Computed values

LAK run on monoclinic Pb5CdS6 [C2/m] finished: hole mass (harmonic mean over directions) = 0.428 m_e
WC run on rhombohedral ScGaN2 [R-3m] finished: hole mass (harmonic mean over directions) = 0.639 m_e
PBEsol run on tetragonal TaNb2SbO10 [P4mm] finished: hole mass (harmonic mean over directions) = 1.490 m_e
PBE run on Sc2GeSiO7 [Cm] (remark: doubtful) finished: hole mass (harmonic mean over directions) = 2.992 m_e
PBEsol run on monoclinic HfZrO4 [Pc] (remark: doubtful) finished: hole mass (harmonic mean over directions) = 2.630 m_e
BLYP run on hexagonal Bi2InGaO6 [P-6m2] finished: hole mass (harmonic mean over directions) = 1.332 m_e
r²SCAN+D4 run on orthorhombic BaSrF2Cl2 [Imma], uniaxial strain ε = -0.5% along [010] finished: hole mass (harmonic mean over directions) = 1.913 m_e
PBE run on pyrochlore Bi2Sn2O7 [Fd-3m], +2% uniaxial strain along [001], other dimensions held (remark: doubtful) finished: hole mass (harmonic mean over directions) = 3.522 m_e
PBE+rVV10L run on orthorhombic PbSnO2 [Cmc2_1], under an applied pressure of 4.5 GPa (remark: doubtful) finished: hole mass (harmonic mean over directions) = 2.083 m_e
PBE run on monoclinic Li8SrCaB4O12 [P2/m], +3% shear, axes [001] and [010] finished: hole mass (harmonic mean over directions) = 5.834 m_e, energy relative to the unstrained cell = 0.825 meV/atom, shear stress = 0.828 GPa
PBEsol run on tetragonal ZnP4 [P4_12_12], uniaxial strain ε = +2.4% along [100] finished: hole mass (harmonic mean over directions) = 0.494 m_e, energy relative to the unstrained cell = 2.755 meV/atom, uniaxial stress, positive in tension = 2.206 GPa
PBEsol run on rhombohedral Zr2RhAuSn2 [R3m] finished: hole mass (harmonic mean over directions) = 0.568 m_e, shear modulus (Hill average) = 60.64 GPa, Young's modulus (Hill average) = 157.9 GPa, elastic constant C11 = 216.0 GPa, elastic constant C12 = 94.03 GPa
r²SCAN+rVV10 run on hexagonal WMoS4 [P-6m2], ε_biax = +0.5% in the (0001) plane finished: hole mass (harmonic mean over directions) = 0.686 m_e, energy relative to the unstrained cell = 0.833 meV/atom, mean in-plane stress, positive in tension = 1.468 GPa
PBE+D3(BJ) run on tetragonal K2PbBr6 [P4/mnc] finished: hole mass (harmonic mean over directions) = 1.325 m_e
r2SCAN run on orthorhombic CaCO3 [Pnma], ε_biax = +0.8% in the (001) plane (remark: doubtful) finished: hole mass (harmonic mean over directions) = 2.794 m_e
rSCAN run on tetragonal CdIn2Te4 [I-4], keeping the CdGa2Te4 lattice finished: hole mass (harmonic mean over directions) = 0.182 m_e
optB88-vdW run on rhombohedral Li2TaNbO6 [R3], uniaxial strain ε = -3% along [0001] (remark: doubtful) finished: hole mass (harmonic mean over directions) = 2.696 m_e
LDA run on trigonal Pb2SnI6 [P3m1], +4.5% (0001) biaxial strain, out-of-plane dimension fixed finished: hole mass (harmonic mean over directions) = 1.975 m_e
GFN1-xTB (tight binding) run on rhombohedral SnSi6Ge7 [R3], ε_biax = +0.8% in the (0001) plane (remark: doubtful: the result may have an error that comes from the set-up or the analysis) finished: hole mass (harmonic mean over directions) = 0.209 m_e
LAK run on orthorhombic CsSnClI2 [Pmmm] finished: hole mass (harmonic mean over directions) = 0.415 m_e
PBE+D3(BJ) run on monoclinic CsLuC2O6 [C2/c], under an applied pressure of 20 GPa (remark: doubtful) finished: hole mass (harmonic mean over directions) = 2.729 m_e
WC run on La2YAl3O9 [P-3m1] finished: hole mass (harmonic mean over directions) = 0.828 m_e
PBE run on orthorhombic Ba3HfTi2O9 [Pmm2], uniaxial strain ε = -0.8% along [010] (remark: doubtful) finished: hole mass (harmonic mean over directions) = 1.338 m_e
PBE run on monoclinic TaVO5 [Pm], under an applied pressure of 1.5 GPa finished: hole mass (harmonic mean over directions) = 1.956 m_e
LDA run on monoclinic NaBiTi2O6 [C2/m] (remark: doubtful) finished: hole mass (harmonic mean over directions) = 1.434 m_e
PBEsol run on orthorhombic GaAlO3 [Pmn2_1], ε_biax = -0.5% in the (001) plane (remark: doubtful) finished: hole mass (harmonic mean over directions) = 2.373 m_e
vdW-DF-cx run on monoclinic Al8Te2Se3S3 [Cm], ε_biax = -2.25% in the (100) plane finished: hole mass (harmonic mean over directions) = 0.349 m_e
GLLB-SC run on 2H-SnS2, ε_biax = -0.8% in the (0001) plane finished: hole mass (harmonic mean over directions) = 1.018 m_e
r2SCAN run on orthorhombic MgCd3S2Se2 [Amm2], +2.4% (010) biaxial strain, out-of-plane dimension fixed finished: hole mass (harmonic mean over directions) = 0.374 m_e
PBEsol run on trigonal ScInGa2O6 [P3m1] (remark: doubtful) finished: hole mass (harmonic mean over directions) = 0.720 m_e
PBEsol run on Cu2GaBTe4 [I-4] finished: hole mass (harmonic mean over directions) = 0.174 m_e
PBEsol run on orthorhombic Hf2ZrTiO8 [Pmm2], under an applied pressure of 3 GPa finished: hole mass (harmonic mean over directions) = 1.596 m_e